Simulation summary

monoclinic K2Ti2O3S2 (C2/m) by r²SCAN+rVV10 => computed bandgap energy 2.17 eV
tetragonal perovskite RbCdCl3 by HSE06 => computed bandgap energy 3.52 eV
cubic CaPbF6 (Fm-3m) by r²SCAN0 => computed bandgap energy 7.62 eV
tetragonal Li2WSe4 (I-42m) by DD-r²SCANH with spin-orbit coupling => computed bandgap energy 2.63 eV